Computed values

Calculations on interstitial F in α-Ga2O3 in R-3c (charge -1) with DFT-PBEsol yield a distance from F to Ga (the 2 nearest Ga) of 1.89 Å, a stretching force constant between F and Ga (the 2 nearest Ga) of 7.2 eV/Å², a distance from F to O (the 6 nearest O) of 2.28 Å and a stretching force constant between F and O (the 6 nearest O) of 6.4 eV/Å².